DFT results

- insertion reaction SiBr4 + GeH2 → GeH2BrSiBr3 in the gas phase: ωB97X-D3(BJ) activation entropy at 298 K and 1 bar relative to the separated reactants on the singlet surface -151.4 J/(mol K), ZPE contribution to ΔH‡ relative to the separated reactants on the singlet surface 8.0 kJ mol⁻¹
- the gas-phase oxygen transfer Pt(CH3)2(CO)2 + N2O → PtO(CH3)2(CO)2 + N2: ωB97X-D3(BJ) activation entropy at 298 K and 1 bar relative to the separated reactants on the singlet surface -123.8 J/(mol K), ZPE contribution to ΔH‡ relative to the separated reactants on the singlet surface -9.3 kJ mol⁻¹
- the gas-phase ligand exchange HfH3F + SiH4 → HfH4 + SiH3F: ωB97X-D3(BJ) activation entropy at 298 K and 1 bar relative to the separated reactants on the singlet surface -122.9 J/(mol K), ZPE contribution to ΔH‡ relative to the separated reactants on the singlet surface 6.3 kJ mol⁻¹
- gas-phase insertion Si(CH3)3(N(CH3)2) + SiHCl → CH3N(CH3)Si(CH3)2SiHClCH3: ωB97X-D3(BJ) activation entropy at 298 K and 1 bar relative to the separated reactants on the singlet surface -200.1 J/(mol K), ZPE contribution to ΔH‡ relative to the separated reactants on the singlet surface 10.9 kJ mol⁻¹
- gas-phase proton-transfer reaction Pt(NH2)F5 + NH3 → Pt(NH2)2F4 + HF: ωB97X-D3(BJ) entropy of activation at 298 K and 1 bar relative to the separated reactants on the triplet path -124.2 J/(mol K), zero-point vibrational energy (ZPVE) contribution to the enthalpy of activation from the isolated reactants on the triplet surface -2.5 kJ mol⁻¹
- Pt(CH3)2 + HF → PtH(CH3)2F (gas phase, oxidative addition): ωB97X-D3(BJ) activation entropy at 298 K and 1 bar relative to the separated reactants on the singlet surface -133.3 J/(mol K), ZPE contribution to ΔH‡ relative to the separated reactants on the singlet surface 0.4 kJ mol⁻¹
- gas-phase proton-transfer reaction VCl4 + HI → VCl3I + HCl: ωB97X-D3(BJ) S(TS) − S(separated reactants) at 298 K and 1 bar on the doublet spin surface -135.0 J/(mol K), ZPVE term in the enthalpy barrier for the doublet channel with respect to infinitely separated reactants -1.9 kJ mol⁻¹
- the gas-phase oxygen transfer Ir(Me-amd)(CO)2 + N2O → IrO(Me-amd)(CO)2 + N2, Me-amd: N,N'-dimethylacetamidinate: ωB97X-D3(BJ) (remark: spin-contaminated) activation entropy at 298 K and 1 bar relative to the separated reactants on the singlet surface -151.6 J/(mol K), ZPE contribution to ΔH‡ relative to the separated reactants on the singlet surface -7.1 kJ mol⁻¹
- gas-phase proton-transfer reaction SiH2Br2 + H2 → SiH3Br + HBr: ωB97X-D3(BJ) activation entropy at 298 K and 1 bar relative to the separated reactants on the singlet surface -111.6 J/(mol K), ZPE contribution to ΔH‡ relative to the separated reactants on the singlet surface 10.8 kJ mol⁻¹
- vapor-phase ligand metathesis of NbF5 with GeH4 giving NbHF4 and GeH3F: ωB97X-D3(BJ) activation entropy at 298 K and 1 bar relative to the separated reactants on the singlet surface -132.3 J/(mol K), ZPE contribution to ΔH‡ relative to the separated reactants on the singlet surface 6.1 kJ mol⁻¹
- gas-phase reaction Al(N(CH3)2)2(Me-amd) → AlH(N(CH3)2)(Me-amd) + CH3NCH2, Me-amd: N,N'-dimethylacetamidinate: PBE0-D3(BJ) (remark: the same calculation in ωB97M-V missed its lab check on main-group barriers) single-step activation entropy at 298 K and 1 bar -7 J/(mol K)
- Rh(CH2CHCH2)(CO) + HF → RhH(CH2CHCH2)F(CO) (gas phase, oxidative addition): ωB97X-D3(BJ) activation entropy at 298 K and 1 bar relative to the separated reactants on the singlet surface -141.9 J/(mol K), ZPE contribution to ΔH‡ relative to the separated reactants on the singlet surface -1.5 kJ mol⁻¹
- gas-phase proton-transfer reaction Hf(NH2)Cl3 + NH3 → Hf(NH2)2Cl2 + HCl: ωB97X-D3(BJ) activation entropy at 298 K and 1 bar relative to the separated reactants on the singlet surface -151.6 J/(mol K), ZPE contribution to ΔH‡ relative to the separated reactants on the singlet surface -5.1 kJ mol⁻¹
- gas-phase protonolysis CpIr(cod) + HCOOH → Ir(HCOO)(cod) + CpH, cod: 1,5-cyclooctadiene: ωB97X-D3(BJ) activation entropy at 298 K and 1 bar relative to the separated reactants on the singlet surface -183.9 J/(mol K), ZPE contribution to ΔH‡ relative to the separated reactants on the singlet surface -9.7 kJ mol⁻¹
- the gas-phase oxygen transfer Mo(EtCp)2 + N2O → MoO(EtCp)2 + N2: ωB97X-D3(BJ) entropy of activation at 298 K and 1 bar relative to the separated reactants on the triplet path -165.3 J/(mol K), zero-point vibrational energy (ZPVE) contribution to the enthalpy of activation from the isolated reactants on the triplet surface -1.6 kJ mol⁻¹
- the gas-phase oxidative addition Pt(CH2CHCH2)2 + GeH4 → PtH(CH2CHCH2)2(GeH3): ωB97X-D3(BJ) activation entropy at 298 K and 1 bar relative to the separated reactants on the singlet surface -139.6 J/(mol K), ZPE contribution to ΔH‡ relative to the separated reactants on the singlet surface 4.8 kJ mol⁻¹